Simulation summary

Zr/Ga2AsP(110) interface by r2SCAN => interfacial energy per unit area (γ_int) -2.10 J/m^2